MoVS4 in P-6m2 / PBE+D3(BJ) / near-Fermi-level density of states (DOS, window half-width ≈ 0.4 eV): 0.295 states/eV per atom / spin polarization around the Fermi energy: -18.95 % / largest on-site spin moment: 0.603 Bohr magnetons
MgCu2-type SrAl2 / PBEsol (remark: doubtful: the average over energy may be far from the value at the Fermi level itself, and can even change the other way) / near-Fermi-level density of states (DOS, window half-width ≈ 0.4 eV): 0.548 states/eV per atom
tetragonal Be12Ti / LAK / near-Fermi-level density of states (DOS, window half-width ≈ 0.4 eV): 0.199 states/eV per atom
Ti3VC2N2 in R3m / PBEsol / near-Fermi-level density of states (DOS, window half-width ≈ 0.4 eV): 0.399 states/eV per atom